DFT results

## aqueous cleavage of the Si-Si bond of Si(OSiH3)(SiH3)(OH)-SiH3 (a cluster model of silicon with oxygen) by F⁻, with 3 extra explicit water molecules and 1 M etchant, via an associative route other than the lowest route identified
ωB97M-V/SMD//B3LYP-D4 results
remark: this method missed its lab check; rough, as a constrained structure stands in for a saddle
ΔG‡ at 25 °C (maximum rise in G from the reactants or any prior minimum): 41.4 kJ mol⁻¹

## the aqueous cleavage of the Si-As bond of SiF3-AsH2 (a cluster model of arsenic-doped silicon) by HF2⁻, 3 further explicit waters, etchant at 1 mol/L, associative path
r²SCAN-D4/SMD//B3LYP-D4 results
remark: this method missed its lab check; rough, as its top isn't a saddle
ΔG‡ at 25 °C (maximum rise in G from the reactants or any prior minimum): 29.5 kJ mol⁻¹
log10 of the pseudo-first-order Eyring rate constant per bond in s⁻¹ at 25 °C and 1 mol/L etchant: 7.6